Computed values

Calculations on the point defect Ge_Sn (site 2 of 3) in tetragonal La2Pt3AgSn4 (space group P-4m2, no. 115) (1-in-16 replacement) with hybrid DFT (HSE06) yield an energy of substitution of 0.10 eV. With r²SCAN+SOC, we obtain for hexagonal Fe2Ga2S5 (space group P6_3/mmc, no. 194) (remark: not the ground state) a net spin moment of 0.89 μB per atom.